Formula  Theory  Remark  Intrinsic activation energy of the surface step, from the adsorbed reactant [eV]
reaction Mo(C6H6)* → Mo(cyclo[CCHCHCHCHCH])* + H* on Mo(111)  RPBE//rev-vdW-DF2  -  1.28
the reaction CHCHCHCHCHO* → CHCHCCHCHO* + H* on Ru(0001)  r2SCAN+rVV10//rev-vdW-DF2  the same calculation in rev-vdW-DF2 missed its lab check  0.21